Computed values

* K2MgPd2 (P-1): DFT-r2SCAN net spin moment 0.00 Bohr magnetons per atom
* MgCo2B2 (Cmmm): DFT-r2SCAN net spin moment 0.00 Bohr magnetons per atom
* LiBeBO3 (P6_3/m): DFT-r2SCAN net spin moment 0.00 Bohr magnetons per atom
* Rb2SnP2 (Ibam): DFT-r2SCAN net spin moment 0.00 Bohr magnetons per atom
* Ca3Ga2N4 (C2/c): DFT-r2SCAN net spin moment 0.00 Bohr magnetons per atom
* KSCN (potassium rhodanide) (Ima2): DFT-r2SCAN net spin moment 0.00 Bohr magnetons per atom
* Y2MgSn2 (P4/mbm): DFT-PBE net spin moment 0.00 Bohr magnetons per atom
* Na2CO3 (sodium carbonate) (Pmmn): DFT-r2SCAN net spin moment 0.00 Bohr magnetons per atom